First-principles data

Crystal	Symmetry	Method	Formation energy per atom [eV atom⁻¹]
hexagonal CsSb4O6I	P6/mmm, No. 191	r2SCAN+rVV10	-1.47